ordered Cd$_{0.25}$Mg$_{0.5}$Zn$_{0.25}$O in Pm, monoclinic by PBEsol → ρ$_{calc}$ 4.681 g/cm³, avg. NN distance r$_{NN}$ 1.990 angstrom, a 5.320 angstrom, b-axis lattice constant 3.329 angstrom, c-axis lattice parameter 5.816 angstrom, lattice angle β of the conventional cell 90.41 degrees
ordered LaBr$_{0.5}$Cl$_{2.5}$ in Pm, monoclinic by PBEsol → mean nearest-neighbour (NN) distance of chlorine for a coordination number of 3 2.930 angstrom, mean nearest-neighbour (NN) distance of bromine for a coordination number of 3 3.057 angstrom
tetragonal tungsten disilicide by PBEsol → D(E) averaged from about 0.4 eV below to about 0.4 eV above E$_{F}$ 0.138 states/eV per atom
Ni$_{2}$Co$_{2}$Rh in Immm, orthorhombic by PBE → magnetic moment 1.1 Bohr magnetons per atom
NiAs-type magnesium sulphide in P6$_{3}$/mmc, hexagonal, point defect Ag$_{Mg}$, 1 in 18 by mBJ (remark: doubtful) → total spin moment m$_{s}$ of the cell 1 Bohr magnetons, largest on-site spin moment 0.240 Bohr magnetons
(11-20) ordered Mg$_{0.5}$Zn$_{0.5}$S surface in R3m, rhombohedral, 7.8 Å film by PBE → CBM depth below vacuum 3.3 eV
PbSnO2 in P4/nmm by PET-MAD-S 1.6+D3(BJ) (machine-learned potential) → cell volume per atom 19 Å^3/atom
germanium(IV) nitride in I-43d, cubic, point defect F$_{i}$[0], 28-atom cell by rSCAN → total spin moment m$_{s}$ of the cell 1 Bohr magnetons, largest on-site spin moment 0.102 Bohr magnetons